{"compound": "the reaction Ru(chd)(CO)3* → Ru(cyclo[CH2CHCHCHCHCH])(CO)3* + H* on Al/Ru-terminated RuAl(110)", "system": "chd: 1,3-cyclohexadiene", "method": "r²SCAN+rVV10//rev-vdW-DF2", "remark": "this method puts whole depositions too far uphill; a ligand is bound by another atom than usual; the slab's lower magnetic state isn't used", "ΔE_r (each adsorbed species calculated separately) [eV]": -0.52}
{"compound": "MgZnO₂", "space_group": "Pmc2₁, No. 26", "system": "lead incorporated on the magnesium sublattice, ordered phase of the alloy", "method": "r²SCAN with HSE06 band edges", "remark": "spin-orbit coupling matters here, and is left out; an unsure finite-size correction; the host's gap may be too narrow", "E(2+/+) - E_VBM [eV]": 1.39, "E_CBM - E(2+/+) [eV]": 2.48}
{"compound": "dissociation of adsorbed Co(CO)₄ into adsorbed Co(CO)₃ and CO on the Co/Si-terminated CoSi(100) surface bearing 5.1 CH₃ per nm²", "system": "supercell area of 1.17 nm²", "method": "harmonic transition-state theory on rev-vdW-DF2", "remark": "this method missed its lab check on clean surfaces' barriers; a pose with a barely broken bond is lower; an adsorbed state may be short-lived; it may split as it lands; the barrier may be too low, as DFT didn't follow the whole path; no saddle was found on the path; may be too fast, as any rise to the separated fragments isn't counted", "log10 of the forward rate constant in s⁻¹ at 200 °C": 12.4, "log10 of the forward rate constant in s⁻¹ at 300 °C": 12.5, "log10 of the forward rate constant in s⁻¹ at 400 °C": 12.6}
{"compound": "OH-terminated α-cristobalite SiO₂(101) bearing 4.9 single Si–OH groups per square nanometer", "system": "C atom (in C8H17CoN2; bonded to H, N and 2 C; one of 2 alike) of the adsorbed product of the step O-H* + Co(iPr-amd)2 → O-Co(iPr-amd)* + HiPr-amd (iPr-amd = N,N'-diisopropylacetamidinato), at a coverage of 0.61/nm²", "method": "HSE06 ΔSCF on r²SCAN+rVV10 geometries", "remark": "not checked against measurements; the product may have lower forms", "C 1s core-level shift with respect to C bound to 4 H atoms in gaseous CH₄ [eV]": 0.26}
{"compound": "the reaction Ir(C2H4)2(acac)* → Ir(C2H4)2* + acac* on Ir(111) precovered with 5.6 NH per nm²", "system": "1.61 nm² cell, acac: acetylacetonate", "method": "rev-vdW-DF2", "remark": "the layer has a lower arrangement that the search missed; the search may have missed a lower arrangement of the layer", "iridium-oxygen distance in the activated complex (bond being broken) [Å]": 2.71, "modulus of the imaginary harmonic frequency of the transition structure on a rigid slab [1/cm]": 49, "net atomic Bader charges summed over the adsorbate in the transition state [e]": -0.47, "ΔE_ZPE‡ for the forward reaction [eV]": -0.06}
{"compound": "amorphous Si₃N₄ with NH₂ and NH surface densities of 4.3 and 4.3 nm⁻²", "system": "etch step (*N)3Si(OH) + H2O(g) + H2O(g) → (*N)2Si(OH)2 + *NH + H2O(g) (H2O breaking the Si-N back bond, with a second H2O as the proton's relay), Si site, starting coordination 1 O (1.65 Å) + 3 N (1.73, 1.78, 1.79 Å), rupture of the 1.78 Å bond, lateral cell area 1.16 nm²", "method": "r²SCAN+rVV10", "remark": "not checked against measurements; a better way to the gas may need less; its edge-sharing tetrahedra may be unusually reactive; one patch of a glass that a learned potential made; one site of one small amorphous model; the surface is metastable, as it has a lower form", "energy required to desorb the volatile reaction product [eV]": 0.54}
{"compound": "Ru₂Al₃", "space_group": "I4/mmm, No. 139", "system": "suspended 1.09 nm diameter [110]-oriented nanowire, 30 atoms per unit cell, composition Al₁₈Ru₁₂", "method": "PBEsol + non-self-consistent spin-orbit coupling on rescaled r²SCAN geometries", "remark": "functionals differ widely on its moments; its moments gain little, and may vanish with more k-points", "Fermi-level DOS per atom [states/(eV atom)]": 0.548}
{"compound": "interstitial H in amorphous In-Ga-Sn-O with an In:Ga:Sn atomic ratio of 4:1:1", "system": "per-site values, averaged", "method": "HSE06 (relaxed in HSE06)", "remark": "a learned potential made the glass; not checked against measurements; leaves out levels buried in the valence band, so may be too shallow; some of its traps are shallow in r2SCAN, and may ionise in a larger cell", "occupied Kohn–Sham defect level relative to the CBM, q = -1, hydroxyl beside two trapped electrons [eV]": -0.87}
{"compound": "bare InP film surface, (110) orientation", "system": "reaction TiCl4 → TiCl3* + Cl* (dissociative adsorption), 1.47 nm² supercell", "method": "r²SCAN+rVV10", "QTAIM (Bader) charge of the reacting In atom at the transition state [e]": 1.11, "QTAIM (Bader) charge of the reacting P atom at the transition state [e]": -1.04, "QTAIM (Bader) charge of the reacting Ti atom at the transition state [e]": 1.91, "QTAIM (Bader) charge of the reacting Cl atom at the transition state [e]": -0.64}
{"compound": "an O vacancy near the interface of SiO2 on Ge(001)", "system": "0.5 Å into the amorphous SiO2 from interface 1, total charge 0, reaction: Si-Ge + H2 → Si-H + H-Ge", "method": "r2SCAN meta-GGA", "remark": "one path at one site in one model; an end point may not be fully relaxed; may include a change elsewhere in the stack; more than one step, with one saddle converged; the path dips below its start; the reactants have a lower arrangement; not checked against measurements", "E_a (forward) [eV]": 0.94}
{"compound": "a-GaZnO (Ga:Zn = 2:1)", "system": "O atom (bonded to 2 Ga and 1 Zn; 3.87 Å from the defect) at interstitial H (charge -1; as a hydroxyl; nearest metals Ga at 2.5 Å, Ga at 2.7 Å, Ga at 3.1 Å, Ga at 3.3 Å and Ga at 3.3 Å)", "method": "LAK on r²SCAN geometries", "remark": "such values missed their lab check; a learned potential made the glass; metals trap two of the electrons; includes a lasting rearrangement of the glass", "nuclear quadrupole coupling constant C_Q of ¹⁷O [MHz]": 5.82}
{"compound": "near-interface oxygen vacancy in the Al₂O₃/In-terminated InP(001) stack", "system": "3.5 Å into the amorphous Al2O3 from interface 1, the upper cation-terminated (001) face of InP against Al2O3, at a site bonded to 3 Al, Fermi level at the VBM of InP, against O2 molecules", "method": "HSE06 hybrid DFT", "remark": "one site in one model; includes a wider rearrangement of the stack; a lower structure may be missing; not checked against measurements", "defect formation energy in charge state +2 [eV]": 3.33}
{"compound": "a single Mo adatom at a B step (with a triangular microfacet) of Co(0001)", "method": "transition-state theory on r²SCAN+rVV10 with RPBE's prefactor", "remark": "this method missed its lab check on barriers", "on-terrace surface-diffusion hopping rate per path at 25 °C [s⁻¹]": 3e+08, "on-terrace surface-diffusion hopping rate per path at 100 °C [s⁻¹]": 1.9e+09, "on-terrace surface-diffusion hopping rate per path at 250 °C [s⁻¹]": 1.6e+10, "on-terrace surface-diffusion hopping rate per path at 400 °C [s⁻¹]": 5.2e+10}
{"compound": "alpha-quartz germania", "space_group": "P3₁21, No. 152", "system": "arsenic interstitial, at the global minimum of its migration energy profile", "method": "r2SCAN meta-GGA", "remark": "a rival form or path lies close; not checked against measurements", "charge-state -1 relaxation volume, Fermi level pinned to the valence band edge [Å^3]": 35.4, "relaxation volume ΔV_rel of the -1 charge state, Fermi energy at the conduction band edge [Å^3]": 28.8}
{"compound": "a single Ti adatom at an A step (with a square microfacet) of Re(0001)", "method": "transition-state theory on RPBE with r²SCAN+rVV10's prefactor", "remark": "the same calculation in r2SCAN+rVV10 missed its lab check on barriers; only a scale, as the barrier is under 3 kT", "on-terrace surface-diffusion hopping rate per path at 250 °C [s⁻¹]": 1.5e+11, "on-terrace surface-diffusion hopping rate per path at 400 °C [s⁻¹]": 2.8e+11}
{"compound": "3C-SiC", "space_group": "F-43m", "system": "P on Si's site next to interstitial H, 3C polytype, charge +1, spin 1/2, about C3v symmetry, nucleus: P with 1 H at 1.72 Å and 3 C at 1.77 Å, part of the defect and with the most spin", "method": "r²SCAN on HSE06 geometries", "remark": "this charge is never the stable one; the isotropic part lacks core polarization", "³¹P Fermi contact hyperfine constant [MHz]": 432, "anisotropic part of the ³¹P hyperfine tensor, (A∥ − a_iso)/2 [MHz]": 175}